{"compound": "vacant Si site near the boundary between Si3N4 and a Si(111) substrate", "system": "depth 1.7 Å in Si (interface 1), site coordinated by 4 Si", "method": "DFT-HSE06", "remark": "one site in one model; a metastable level; the defect moves or rebonds away from this site; this method missed its lab check", "vertical CTL (+2 → +1) referenced to the Si VBM [eV]": 0.42, "reorganisation energy released in charge state +1 after vertical charge transition from +2 [eV]": 0.29, "vertical CTL (+1 → +2) referenced to the Si VBM [eV]": -0.26, "reorganisation energy released in charge state +2 after vertical charge transition from +1 [eV]": 0.39, "ΔQ = (Σ mi ΔR_i²)^½ between charge states +2 and +1 [amu^½ Å]": 2.0}